Calculated properties

decomposition Al(CH3)Cl2* → AlCl2* + CH3* on θ-CuAl2(101) with Al/Cu termination by rev-vdW-DF2 => Al–C distance in the transition state, breaking bond 2.04 Å, imaginary frequency of the transition state (magnitude, rigid slab) 76 cm^-1, net atomic Bader charges summed over the adsorbate in the transition state -0.24 e, zero-point vibrational energy correction to the forward reaction barrier -0.02 eV
the reaction Al(CH3)* + H* → Al* + CH4* on Al-terminated NiAl(100) by rev-vdW-DF2 => Al–C distance in the transition state, breaking bond 2.18 Å, C-H bond length in the transition state (forming bond) 1.52 Å, imaginary frequency of the transition state (magnitude, rigid slab) 1396 cm^-1, net atomic Bader charges summed over the adsorbate in the transition state -0.35 e, zero-point vibrational energy correction to the forward reaction barrier -0.03 eV